DFT results

When the aq. reaction producing HCl + GeH(OH)(SiH$_{3}$)(OSiH$_{3}$) from HOCl + GeH(OH)(SiH$_{3}$)$_{2}$ (solutes in molecular (undissociated) form, 1 M in pure water, implicit solvation only) is calculated with ωB97M-V/SMD//B3LYP-D4 (remark: checked against only a few measurements), the ΔG of reaction (25 °C) is -362.3 kJ/mol and the electronic energy change of the reaction is -367.7 kJ/mol.